La2PtP2 in P63/mmc was studied in r2SCAN, where its unscreened Drude plasma energy equals 2.00 eV, its lowest unscreened intraband plasma energy over electric-field directions equals 1.48 eV, its first (lowest) plasmon energy equals 14.81 eV, its opaque-surface solar absorptance α_sol equals 62 %, its luminous transmittance T_lum for a 10 nm thin film equals 38 % and its bandwidth of hyperbolic dispersion equals 0.00 eV.

Within r2SCAN, CaAgIn in Pnma is found to have an unscreened Drude plasma energy of 3.67 eV, a lowest unscreened intraband plasma energy over electric-field directions of 3.16 eV, a first (lowest) plasmon energy of 11.12 eV, a localised surface plasmon Q factor (−ε_1/ε_2) for 633 nm light of 0.35, an opaque-surface solar absorptance α_sol of 36 % and a luminous transmittance T_lum for a 10 nm thin film of 22 %.

Mg3RhIn3Ge2 in P-62m was studied in r2SCAN, where its unscreened Drude plasma energy equals 4.95 eV, its lowest unscreened intraband plasma energy over electric-field directions equals 4.10 eV, its first (lowest) plasmon energy equals 13.67 eV, its localised surface plasmon Q factor (−ε_1/ε_2) for 633 nm light equals 0.02, its opaque-surface solar absorptance α_sol equals 40 % and its luminous transmittance T_lum for a 10 nm thin film equals 16 %.

Within r2SCAN, Ga2ZnAu4Ca in R-3m, no. 166 is found to have an unscreened Drude plasma energy of 6.27 eV, a lowest unscreened intraband plasma energy over electric-field directions of 3.96 eV, a first (lowest) plasmon energy of 11.63 eV, a localised surface plasmon Q factor (−ε_1/ε_2) for 633 nm light of 0.64, an opaque-surface solar absorptance α_sol of 27 % and a luminous transmittance T_lum for a 10 nm thin film of 25 %.